Simulation summary

Calculations on WF6 adsorbed on Si-terminated tetragonal WSi2(112) precovered with 7.2 H per nm² (1.24 nm² cell) with rev-vdW-DF2 (remark: the layer rearranges into a higher form than its reference, and a lower one may exist) yield a net QTAIM charge on the adsorbate of -1.37 e, a work function shift upon adsorption of 0.33 eV and a highest-frequency harmonic mode of the adsorbate of 678 cm^-1.
With hybrid DFT (HSE06), we obtain for an Al-for-Mg substitution paired with a missing Mg atom in Mg1 O1 [Fm-3m, cubic] (global-minimum configuration found for each charge state) (remark: not checked against measurements) a relaxation volume of the defect with charge 0 of -2.7 Å³.
Calculations on an O atom (in C4H10AlO; bonded to C and Al, and to Ir of the surface) of the adsorbed product of the step AlMe2(OiPr) → AlMe(OiPr)* + Me* on bare Ir(111) (coverage 0.98 per nm²) with RPBE ΔSCF on r²SCAN+rVV10 geometries (remark: its lab check passed, but had no case like this; the product may have lower forms) yield an O 1s BE (vs. EF, one-point calibration to experiment) of 530.97 eV.
Calculations on a F-for-N substitution paired with a Ge-for-Ga substitution in wurtzite GaN (Cs geometry, charge q = +1) with PBEsol at r²SCAN's lattice yield an interatomic distance d_F–Ga from the defect F, averaged over 3 adjacent Ga atoms of 2.041 Å.
Calculations on the reaction O-H* + O-GeI3* → (O)2GeI2* + HI (later ligand exchange; following O-H* + GeI4 → O-GeI3* + HI; the grafted Ge is bonded to one O of the surface) on amorphous SiO2 with an areal OH density of 4.1 groups/nm² (A = 1.45 nm² per surface cell) with HSE06-D3(BJ)//r²SCAN+rVV10 (remark: not checked against measurements; one patch of a glass that a learned potential made) yield a reaction energy ΔEr to the isolated products of 1.27 eV, a reaction energy to the adsorbed products, before desorption of 0.81 eV and a product desorption energy of 0.46 eV.
Calculations on TaCl5 adsorption on fluorinated rutile-phase TiO2(110) (5.2 F_t and 5.2 F_br per nm²) (molecular adsorption, coverage 0.87 nm⁻²) with ωB97M-V//r²SCAN+rVV10 (remark: not checked against measurements; depends on the slab's thickness; the surface is metastable, as it has a lower form) yield an electronic adsorption energy ΔE_ads, exothermic negative of -0.77 eV.
With RPBE on PBEsol geometries, we obtain for Cu_Pt at the 60° 1/2⟨110⟩ dislocation in Pt [Fm-3m, cubic] (b = 1/2⟨110⟩, ξ ∥ ⟨110⟩, (111) glide plane, defect repeated periodically every 8.3 Å along the line) (remark: the same calculation in r2SCAN missed its lab check in other metals) a defect–dislocation interaction energy, with attraction counted as positive of 0.02 eV.
With harmonic transition-state theory on r²SCAN+rVV10//rev-vdW-DF2, we obtain for the dissociation of adsorbed Al(CH3)3 into adsorbed Al(CH3)2 and CH3 on the Al/Rh-terminated RhAl(110) surface already bearing 7.9 CH3 per nm² (in-plane cell area 1.01 nm²) (remark: the same calculation in rev-vdW-DF2 missed its lab check on clean surfaces' barriers; the barrier may be too high, as the path starts above the reactants' lowest state) a common logarithm of the rate constant of the back reaction in s⁻¹ per site, at 300 °C and unit coverages of 7.2 and a log10(sr) at 300 °C, with sr the reactive sticking coefficient without blocking by the layer of -12.0.
With r²SCAN+rVV10, we obtain for the reaction GeH2* → GeH* + H* (decomposition of an adsorbed fragment; the group's H moves to a surface Ge atom that is bonded to its site) bridging neighbouring atoms of two dimers in one row (Ge and Ge) on clean Ge(001)-(2×1) apart from the reaction site (A = 2.56 nm² per surface cell) (remark: this method missed its lab check on barriers; other bonds change too; the surface rearranged as it relaxed) an activation energy Ea of 0.42 eV and a reverse barrier height Eb,rev of 0.89 eV.
With harmonic transition-state theory on rev-vdW-DF2, we obtain for the elementary step Hf(NH2)Br4* → Hf(NH)Br4* + H* at the Hf/N-terminated (100) surface of HfN (remark: this method missed its lab check on barriers) a log10 of the forward rate constant in s⁻¹ at 200 °C of 0.0, a log10 of the forward rate constant in s⁻¹ at 300 °C of 2.2, a log10 of the forward rate constant in s⁻¹ at 400 °C of 3.8 and a common logarithm of the rate constant of the back reaction in s⁻¹ per site, at 300 °C and unit coverages of -1.2.
Calculations on a Zn atom (bonded to 4 O; 3.38 Å from the defect) at an O vacancy holding one H (charge +1; as H on metal; the missing O was bonded to 1 In and 2 Ga; nearest metals Ga at 1.7 Å, Ga at 2.2 Å, In at 2.3 Å, In at 3.0 Å and Zn at 3.4 Å) in amorphous In-Ga-Zn-O (In:Ga:Zn = 2:1:1) with LAK on r²SCAN geometries (remark: such values missed their lab check; a learned potential made the glass) yield a ⁶⁷Zn quadrupole coupling constant (C_Q) of 23.0 MHz.
With transition-state theory on r²SCAN+rVV10, we obtain for the etch step *InCl + HCl(g) → *InCl-Cl + H (on 1 As), where Cl is shared with In (HCl splitting its H-Cl bond; once the site has reacted with 1 HCl) on bare (110) surface of InAs (simulation cell of 1.57 nm²) (remark: not checked against measurements; a barrierless path may exist; the molecule first splits at other atoms) a log10 of the reaction rate per free site in s⁻¹ from the gas phase at 1 Torr and 600 °C of 4.7, a lg k, k in s⁻¹, from an intermediate at 25 °C of 0.4, a lg k, k in s⁻¹, from an intermediate at 250 °C of 5.5 and a lg k, k in s⁻¹, from an intermediate at 600 °C of 8.2.
With CCSD(T)//ωB97X-D3(BJ), we obtain for the gas-phase ion-pair formation e⁻ + Ti(NMe2)2 → Ti(NMe2)⁻ + NMe2⁺ (rearranged) + e⁻ (remark: not checked against measurements) a thermodynamic energy threshold E_thr at 0 K of 8.67 eV.
As measured, CdTe (F-43m) has a defect level above the valence band of 263 meV, or 0.263 eV (for Au, acceptor, substitutional on Cd site, photoluminescence). Calculations on an Au-for-Cd substitution in zinc-blende CdTe [F-43m, cubic] (spin-polarized, total moment 1 μB at charge state 0 and 0 μB at charge state -1) with hybrid DFT (HSE06) yield a charge-state transition level (-/0) referenced to the VBM of 0.34 eV and a charge-state transition level (-/0) under the CBM of 1.18 eV.
With hybrid DFT (HSE06), we obtain for a Si vacancy near the interface of Si4O5N2 on Si(001) (1.0 Å into the Si from interface 1) (remark: one site in one model; one charge is only metastable; its rebonding leaves an atom further out short of a bond; this method missed its lab check) a thermodynamic transition level ε(+2/+1) relative to the Si valence band maximum of -0.19 eV.
Calculations on an O atom (bonded to 1 In and 2 Ga; 3.47 Å from the defect) at an O vacancy holding two H (charge +2; as one H on metal and a hydroxyl; the missing O was bonded to 1 In, 1 Ga and 1 Zn; nearest metals Zn at 1.9 Å, Ga at 1.9 Å, In at 2.3 Å, Ga at 3.3 Å and In at 3.7 Å) in amorphous In-Ga-Zn-O (In:Ga:Zn = 3:2:1) with HSE06 on r²SCAN geometries (remark: such values missed their lab check; a learned potential made the glass) yield a ¹⁷O quadrupole coupling constant (C_Q) of 5.80 MHz.